DFT results

Q: What does RPBE ΔSCF on r²SCAN+rVV10 geometries give for a Cl atom (in Cl2Mo; bonded to Mo, and to Cu of the surface; one of 2 alike) of the adsorbed product of the step MoCl3* → MoCl2* + Cl* (earlier: MoCl5 dissociates at its bond to Cl, then the fragment gives Cl to the face) on Cu(111) (clean surface) (adsorbed at a surface density of 1.14 × 10¹⁴ per cm²) (remark: not checked against measurements; the product may have lower forms)?
A: The Cl 2p3/2 core-level shift (CLS) from Cl bound to H in gas-phase HCl after conversion to the vacuum scale by adding the adsorbate-free surface's work function is -4.41 eV.

Q: What does harmonic transition-state theory on RPBE//rev-vdW-DF2 give for *SiClI3 → *SiI3 + *Cl on t-MoSi2(112) (tetragonal phase, Si-terminated) (remark: the barrier may be far too high, as the path may not begin at the reactant's lowest pose; DFT didn't follow the whole path; an earlier saddle may be higher)?
A: The 300 °C reverse rate constant per site at unit coverages, log10(k/s⁻¹) is 1.1 and the log₁₀ of the surface reaction probability per collision from the gas phase at 300 °C is -5.4.

Q: What does ωB97M-V//ωB97X-D3(BJ) give for the gas-phase dissociative ionization e⁻ + PHMe2 → PHMe⁺ + CH3 + 2 e⁻ (remark: not checked against measurements)?
A: The thermochemical reaction threshold ΔE(0 K) is 11.66 eV.

Q: What does ωB97M-V/SMD//B3LYP-D4 with 12 explicit outer waters give for the reaction [Cr(NH3)2(H2O)4]³⁺ + NH3 ⇌ [Cr(NH3)3(H2O)3]³⁺ + H2O in aqueous solution (remark: this method missed its lab check; the method's mean absolute error on like measurements is 1.8 log units)?
A: The base-10 logarithm of the binding constant K at 25 °C is 2.3 and the Δ_rG° at 25 °C is -13.0 kJ/mol.

Task: estimate the ωB97M(2)//PBE0-D3(BJ) result for the gas-phase reaction BCl3(SMe2) → BCl3 + Me2S (remark: this method missed its lab check).
Answer: ΔH_diss(298 K) of the bond 64.9 kJ/mol

Task: estimate the r2SCAN result for the 18 Zn atoms in amorphous In-Ga-Zn oxide (In:Ga:Zn = 2:1:1) (defect-free, quenched sample 6) (remark: such values missed their lab check; a learned potential made the glass).
Answer: ⁶⁷Zn C_Q magnitude averaged over all sites 24.5 MHz, mean abs(C_Q) of ⁶⁷Zn (13 sites, Zn–O CN = 4) 25.8 MHz and mean abs(C_Q) of ⁶⁷Zn (4 sites, Zn–O CN = 5) 13.2 MHz

Task: estimate the PBEsol result for polar orthorhombic (Pca21) HfO2 with In on 18.8% of the cation sites and compensating vacancies on 4.69% of the O sites (stress-free, one quasi-random Hf26In6O61 cell, uniform polarization reversal with the polar and spacer layers swapping roles) (remark: the same calculation in r2SCAN+rVV10 missed its lab check; real films switch at far lower fields).
Answer: theoretical intrinsic coercivity from the steepest slope of the polarization-reversal path, forward 6.6 MV/cm and E_c (intrinsic, max. path slope, backward) 3.8 MV/cm

Task: estimate the HSE06 result for an aluminum–platinum defect pair (Al_Si–Pt_Si) in diamond cubic silicon (charge 0, spin 1/2, about C1 symmetry, nucleus: Si with 4 Si at 2.35 to 2.36 Å, 3.78 Å from the atom with the most spin) (remark: the isotropic part lacks core polarization).
Answer: ²⁹Si HFC A_xx (principal value of smallest magnitude) -12.4 MHz, intermediate-magnitude principal value of the ²⁹Si hyperfine tensor -12.8 MHz and silicon-29 hyperfine interaction along the principal axis of strongest coupling -23.2 MHz

Q: What does r²SCAN+rVV10 give for Ti-doped polar orthorhombic ZrO2 (Pca2₁) with Ti on 12.5% of cation sites ((111)-oriented film at +2% biaxial strain, single Zr28Ti4O64 special quasirandom structure) (remark: the polar phase is strongly distorted)?
A: The effective coordination number of titanium is 5.4, the average first-shell bond length of Ti is 1.966 Å, the effective coordination number of zirconium is 6.3, the average first-shell bond length of Zr is 2.135 Å, the effective coordination number of oxygen is 3.1 and the average first-shell bond length of O is 2.109 Å.

Task: estimate the r²SCAN+rVV10 result for Gd-doped antipolar orthorhombic Pbca ZrO2 with 6.25% Gd on the cation sites and 1.56% charge-compensating O vacancies on the O sites (zero stress, one Zr30Gd2O63 special quasirandom structure (SQS)).
Answer: effective coordination number of gadolinium 6.4, average first-shell bond length of Gd 2.293 Å, effective coordination number of zirconium 6.7, average first-shell bond length of Zr 2.147 Å, effective coordination number of oxygen 3.4 and average first-shell bond length of O 2.151 Å

Q: What does LDA give for a rock-salt MgO supercell with 4 of its 16 Mg atoms replaced by Be (one quasi-random supercell, film orientation: (111), lattice clamped to: TiN, film space group: P1) (remark: not checked against measurements; for one orientation of the dopants)?
A: The calculated energy band gap is 4.7 eV.

Task: estimate the ωB97M-V//ωB97X-D3(BJ) result for the gas-phase reaction CH3CH2SH + SiH(NH2)3 → H2 + Si(NH2)3(SCH2CH3) (second reactant: a molecular model of a hydride on nitride; surface modeled: silicon nitride) (remark: not checked against measurements).
Answer: enthalpy barrier at 298 K with respect to the free reactants on the singlet potential energy surface 154.2 kJ/mol

Q: What does HSE06 on r²SCAN geometries give for a Ga atom (bonded to 4 O; 3.71 Å from the defect) at an O vacancy (charge 0; the missing O was bonded to 1 In and 3 Zn; nearest metals In at 1.4 Å, Zn at 1.7 Å, Zn at 2.1 Å, Zn at 2.4 Å and Ga at 3.7 Å) in a-InGaZnO4 obtained at a quenching rate of 270 K ps⁻¹ (remark: such values missed their lab check; a learned potential made the glass; the sign means little, as η is near 1)?
A: The nuclear quadrupole coupling constant C_Q of ⁷¹Ga is 12.0 MHz.

Task: estimate the PBEsol result for the polar Pca2₁ phase of ZrO2 doped with N on 3.12% of anion sites and compensated by vacancies on 1.56% of O sites ((111)-oriented layer strained -2% along both in-plane axes, Zr32O61N2 cell) (remark: not checked against measurements).
Answer: average clamped static dielectric constant 25.7, out-of-plane static dielectric constant at fixed strain 27.1, average high-frequency dielectric constant ε_∞ 5.61, ε_a at fixed strain (static, long axis) 21.8, low-frequency dielectric constant along [010], clamped cell 26.4 and static k value along the polar c axis at fixed strain 28.9

Task: estimate the RPBE//r²SCAN+rVV10 result for the etch step (*O)SiF3 + H2O(g) → *OH + SiF3(OH)(g) (H2O breaking the last Si-O back bond; once the site has reacted with 2 HF) on (101) surface of α-cristobalite SiO2 with 4.9 fluorine atoms per square nanometer (computational cell spanning 1.63 nm² in the surface plane) (remark: not checked against measurements).
Answer: energy of adsorption before reaction (negative = favourable) -0.02 eV, ΔE (separated reactants → separated products) -0.17 eV, E(separated products) − E(separated reactants) at the best site found -0.20 eV, reaction energy before product desorption (relative to isolated reactants) -0.17 eV and E_des of the gaseous product 0.00 eV

Q: What does HSE06//r²SCAN+rVV10 give for the initially bare rutile TiO2(110) surface at HBr coverage of 3.5 nm⁻² (simulation cell with a 1.15 nm² cross-section parallel to the surface) (remark: sensitive to the slab's thickness)?
A: The vacuum level shift relative to the unmodified surface, referenced to the electrostatic potential deep in the slab is 0.66 eV.